Calculated properties

Sb2Se (P-3m1, #164), neutral antimony-on-selenium antisite (Sb_Se) (6-fold site), 36-atom cell, Sb-rich by rVV10 -> formation enthalpy 0.48 eV
YCd2BiO6 (R3, #146), neutral bismuth vacancy defect (Vac_Bi), 40-atom cell, from the pure elements by DFT (LDA) (remark: doubtful: it includes the strain energy of another functional's geometry) -> formation enthalpy 11.31 eV
HfTiN2 (R3m, #160), neutral hafnium-on-titanium antisite (Hf_Ti), 28-atom cell, from the pure elements by MACE-MPA-0 (machine-learned potential) -> formation enthalpy -0.09 eV
BaNbP2O8 (C2/m, #12), neutral oxygen vacancy defect (Vac_O) (site 1 of 3), 36-atom cell, from the pure elements by DFT-HSE06 (remark: doubtful: it includes the strain energy of another functional's geometry) -> formation enthalpy 4.53 eV
GdBiO3 (Cm), neutral Gd vacancy, 30-atom cell, from the pure elements by SevenNet-0 (machine-learned potential) -> formation enthalpy 10.68 eV
CrNi7 (Fm-3m), neutral Ni vacancy (next to 2 Cr and 10 Ni), 32-atom cell, Ni-rich by DFT-PBEsol -> formation enthalpy 1.83 eV
RhPdCuIn (F-43m, #216), neutral palladium vacancy defect (Vac_Pd), 32-atom cell, from the pure elements by DFT-r2SCAN -> formation enthalpy 1.30 eV
Zr2Ta2WC5 (C2/m), neutral C vacancy (next to 2 Ta and 4 Zr), 30-atom cell, from the pure elements by DFT-r2SCAN -> formation enthalpy 0.72 eV
TaWSe3Te (P3m1, #156), neutral selenium-on-tantalum antisite (Se_Ta) (next to 6 Se), 36-atom cell, from the pure elements by r2SCAN+rVV10 (remark: doubtful: the cells may differ in a second way, such as a distortion that only some of them made, so their differences needn't come from the stated change) -> formation enthalpy 3.58 eV
Ti3MoSi4 (Cmc2_1, #36), neutral boron in an interstitial position (B_i), 32-atom cell, from the pure elements by DFT (LDA) (remark: doubtful: it includes the strain energy of another functional's geometry) -> formation enthalpy 0.80 eV
Ta7NbC8 (P2/m, #10), neutral tantalum vacancy defect (Vac_Ta) (site 3 of 5), 32-atom cell, from the pure elements by DFT-HSE06 (remark: doubtful: it includes the strain energy of another functional's geometry) -> formation enthalpy 4.81 eV
RbKSe5 (Cm, #8), neutral selenium vacancy defect (Vac_Se) (4-fold site), 28-atom cell, from the pure elements by DFT-r2SCAN -> formation enthalpy 1.07 eV
RbGaBiH (P3m1, #156), neutral hydrogen vacancy defect (Vac_H), 36-atom cell, from the pure elements by MACE-MPA-0 (machine-learned potential) -> formation enthalpy 0.52 eV
Zr8Ge2C3N3 (P-3m1), neutral C-on-N antisite (site 1 of 2), 48-atom cell, from the pure elements by DFT-PBEsol -> formation enthalpy 1.67 eV
Cd4SeTe3 (Pm, #6), neutral cadmium-on-tellurium antisite (Cd_Te) (site 4 of 6), 32-atom cell, from the pure elements by vdW-DF-C09 (remark: doubtful: it includes the strain energy of another functional's geometry) -> formation enthalpy 2.65 eV
Sc4BiTe2Se (P2/m, #10), neutral tellurium vacancy defect (Vac_Te) (site 1 of 2), 32-atom cell, from the pure elements by DFT-HSE06 (remark: doubtful: it includes the strain energy of another functional's geometry) -> formation enthalpy 3.70 eV